DFT results

r2SCAN+rVV10 predicts that BiCu<sub>2</sub>Se<sub>3</sub> (C2/m, no. 12) has an average QTAIM atomic volume of Bi of 24.5 Å3, an average QTAIM atomic volume of Cu of 13.6 Å3 and an average QTAIM atomic volume of Se of 29.0 Å3.
DFT-r2SCAN gives Ba<sub>2</sub>Pd<sub>3</sub>CuGa<sub>4</sub> (P-4m2, no. 115) an electron occupation of the 5p subshell per barium atom of 5.9, a mean energy of the filled barium 5p states measured from the Fermi level of -13.38 eV, an electron occupation of the 4d subshell per palladium atom of 9.4, a mean energy of the filled palladium 4d states measured from the Fermi level of -3.22 eV, an electron occupation of the 3d subshell per copper atom of 9.7 and a mean energy of the filled copper 3d states measured from the Fermi level of -3.10 eV.